At the HSE06 level, the (001) surface of LaVO₄ (space group I4₁/a, No. 88) (8.9 Å slab) shows a surface energy per unit area of 0.6 J/m2. According to GAM, the (100) surface of CePtSi (space group I41md) (6.1 Å film) has a work function of 3.5 eV.